Li4OI2 (space group I4/mmm) by r²SCAN+D3(BJ)-ATM => volume 18.2 Å³ per atom
YAsS2 (space group Cm) by mTASK => mean electron mass 0.47 electron masses